DFT results

low-density amorphous InGaZnO4 (5.24 g/cm³), Zn atom (bonded to 4 O; 2.14 Å from the defect) at an O vacancy holding one H (charge +1; as H on metal; the missing O was bonded to 1 Ga and 2 Zn; nearest metals Ga at 1.6 Å, Zn at 2.0 Å, Zn at 2.1 Å, Zn at 3.4 Å and Ga at 3.6 Å) | r2SCAN (remark: not checked against measurements; a learned potential made the glass; without the cell's charged background, about 0.2 eV higher per unit of positive charge; with the core hole its sign may differ) | initial-state Zn 1s binding-energy shift (relative to its element's mean in the defect-free film) 0.05 eV | initial-state Zn 1s binding-energy shift (relative to the same atom without the defect) 0.13 eV
beta-silicon nitride (P63/m, hexagonal), substitutional Bi on the Si site, charge state -1 | r2SCAN (remark: such values missed their lab check) | initial-state N 1s binding-energy shift from the perfect crystal (one atom 1.8 Å from the defect's centre, the lower in value of 2 sorts there) -1.07 eV | initial-state N 1s binding-energy shift from the perfect crystal (mean over 2 atoms 1.8 Å from the defect's centre, the higher in value of 2 sorts there) -0.94 eV | initial-state N 1s binding-energy shift from the perfect crystal (one atom 2.7 Å from the defect's centre) -2.92 eV | initial-state N 1s binding-energy shift from the perfect crystal (one atom 2.9 Å from the defect's centre) 0.04 eV | initial-state N 1s binding-energy shift from the perfect crystal (mean over 2 atoms 3.5 Å from the defect's centre) -0.14 eV | initial-state N 1s binding-energy shift from the perfect crystal (one atom 3.8 Å from the defect's centre) -0.76 eV
an isolated pair of neutral N and Sc atoms, lowest electronic state found, spin-unrestricted | scalar-relativistic r2SCAN | net number of unpaired spins (0.1 Å apart) 2 | net number of unpaired spins (0.6 Å apart) 2 | net number of unpaired spins (0.7 Å apart) 2 | net number of unpaired spins (1.1 Å apart) 0.00 | net number of unpaired spins (1.2 Å apart) 0.00 | net number of unpaired spins (1.3 Å apart) 0.00
trisilylamine adsorbed on amorphous HfO2 with 6.7 OH per nm², coverage 0.84 per nm², intact | r2SCAN+rVV10 (remark: one small patch, and a learned potential made the glass) | deformation energy of the surface 0.03 eV | deformation energy of the adsorbate 0.05 eV | interaction energy of the deformed adsorbate and surface -0.91 eV | nonlocal dispersion term of the adsorption energy -0.50 eV
MoO(CH3)Cl3 adsorbed on the Mo(111) surface | rev-vdW-DF2 (remark: some starts fell apart, so it may be short-lived) | shortest bond from adsorbate Mo to surface Mo 2.81 Å | shortest bond from adsorbate Cl to surface Mo 2.46 Å | shortest bond from adsorbate O to surface Mo 1.83 Å | Mo-C bond length within the adsorbate 2.21 Å | C-H bond length within the adsorbate 1.10 Å | longest Mo-Cl bond length within the adsorbate 2.63 Å
H/Si0.5Ge0.5(100)-(2×1) with two H per dimer (one on each atom), band of the rock of CH3 bonded to Si (mixed with the antisymmetric Si-C stretch of CH3 bonded to Si; the 2nd highest in wavenumber of 3 such; 2 modes per cell) at the reacting site after the step Si-H* + SiMe3(NMe2) → Si-SiMe3* + HNMe2, simulation cell of 1.2 nm² | PBEsol (remark: not checked against measurements; one random arrangement of the alloy; the product may have lower forms; rough, from few k-points) | infrared intensity (per cell, summed over both in-plane directions) 12 km/mol
a free-standing (111) film of 5 cation layers cut from non-polar orthorhombic (Pbcn) Hf0.5Zr0.5O2, indexed on a 4.9 × 5.7 × 5.2 Å cell, Hf and Zr in alternate planes, with 2 H2O taken up on each face per 48 Å² cell | one-shot HSE06 on r2SCAN+rVV10 orbitals and geometries (remark: not checked against measurements; sensitive to the arrangement of H; the k-mesh can miss a band edge) | electron affinity (from the bulk band edge, face with the higher vacuum level) 2.17 eV | electron affinity (from the bulk band edge, face with the lower vacuum level) 2.00 eV
Zr substituting for Ti at the 180° domain wall on (100) in tetragonal BaTiO3, pseudomorphic to SrTiO3, q = 0, defect coordinates (0.5, 0.5, 0.5) referred to the non-polar parent structure, defect coverage of one per 65 Å² of wall | LDA on r2SCAN+rVV10 geometries (remark: not checked against measurements) | binding energy to the wall (positive if they attract) 0.027 eV | size of its energy difference between the two domains 0.000 eV
one Co atom on free-standing pristine hexagonal bilayer SiO2, at the transition state for passing through | r2SCAN+rVV10 | distance from the sheet's mid-plane 0.54 Å | Bader charge of Co 0.15 e | Hirshfeld moment of Co 2.53 μB | net spin moment 3 μB | shortest Co-O distance 2.85 Å | shortest Co-Si distance 3.12 Å
HCOOH/freestanding 1L-MoS2 with V_S in the top S plane at a concentration of 1 per 16 sites of that plane, adsorbed as the whole molecule, 0.72 per square nanometre | RPBE-D3//r2SCAN+rVV10 (remark: not checked against measurements) | adsorption energy (negative if bound) -0.29 eV
amorphous In-Ga-Zn oxide (In:Ga:Zn = 1:3:2), O atom (bonded to 2 In and 1 Ga; 3.69 Å from the defect) at an O vacancy (charge 0; the missing O was bonded to 2 Ga and 1 Zn; nearest metals Ga at 1.6 Å, Ga at 1.7 Å, Zn at 1.8 Å, Ga at 3.7 Å and Zn at 3.9 Å) | r2SCAN (remark: such values missed their lab check; a learned potential made the glass) | quadrupole coupling C_Q of ¹⁷O -4.06 MHz | field-gradient asymmetry η 0.33
tetragonal copper dialuminide (CuAl2) (I4/mcm, tetragonal), free-standing (100) slab, 1.7 nm thick,, 17 atomic planes thick, aluminum outermost on each side, initially 1.09 Å from the aluminum plane beneath | r2SCAN | density of states at the Fermi level 0.322 states/(eV atom)
6H-CaAlSi (P63/mmc, hexagonal), relaxed using the r2SCAN functional | PBEsol | product ρλ of resistivity and mean free path (constant mean free path, along a) 17.0 ×10⁻¹⁶ Ω m² | product ρλ of resistivity and mean free path (constant mean free path, along c) 41.2 ×10⁻¹⁶ Ω m² | product ρλ of resistivity and mean free path (constant mean free path, from the conductivity's mean over directions) 21.2 ×10⁻¹⁶ Ω m²
orthorhombic nickel monosilicide (NiSi) (Pnma, orthorhombic), vacancy-assisted Ga migration, Si-site species + V_Si pair, cell setting with b < a < c | optB86b-vdW on r2SCAN geometries (remark: the same calculation in r2SCAN missed its lab check; an upper bound) | activation energy of diffusion at a fixed vacancy concentration 1.54 eV
the gas-phase ion-pair formation e⁻ + RhCp(PMe3) → Rh(PMe3)⁺ + Cp⁻ + e⁻ | PBE0-D3(BJ)//ωB97X-D3(BJ) (remark: not checked against measurements; a ground state's spin is unsure) | thermochemical threshold energy at 0 K 7.21 eV
perovskite modification of SrTiO3, (111) film at +0.5% biaxial strain, space group Cc, pseudocubic axes a ≤ b ≤ c | PBEsol (remark: not checked against measurements; functionals disagree on how polar it is; its symmetry isn't settled; omits the quantum motion that keeps real SrTiO3 non-polar) | mean polar displacement of Ti along a 0.068 Å | mean polar displacement of Ti along b 0.055 Å | mean polar displacement of Ti along c 0.055 Å